Simulation summary

compound	symmetry	case	method	maximum host-atom displacement [Å]
GeSb2Te4	R3m	neutral O interstitial, 28-atom cell	rev-vdW-DF2	0.526
VMoN2	P-3m1	neutral H interstitial (H_i), calculated in a cell of 36 atoms	DFT-PBEsol	0.058
rhombohedral BiFeO3	-	neutral O monovacancy (V_O), calculated in a cell of 30 atoms	DFT-PBE	0.258
ordered Hf0.75Zr0.25O2	Amm2	neutral O monovacancy (V_O) (site 5 of 6), calculated in a cell of 24 atoms	DFT-PBE	0.083